Calculated properties

According to DD-PBE0 on HSE06 geometries, La on Zr's site next to N on O's site in monoclinic ZrO2 (P21/c) (charge -1, spin 1/2, on the O site with 4 Zr at a mean 2.21 Å, about C1 symmetry, nucleus: Zr with 6 O at 2.05 to 2.36 Å and 1 N at 2.19 Å, 2.19 Å from the atom with the most spin) (remark: this charge is never the stable one; the isotropic part is numerically unsure by about 3 MHz; the isotropic part lacks core polarization) has an isotropic ⁹¹Zr HFCC of 10.9 MHz.